Li₂SrGeS₄ (I4̄2m, tetragonal), at 300 K / DFT (r2SCAN) / lattice thermal conductivity within one 100 nm grain (a): 2.7 W/(m K) / lattice thermal conductivity within one 100 nm grain (b): 2.7 W/(m K) / lattice thermal conductivity within one 100 nm grain (c): 2.0 W/(m K)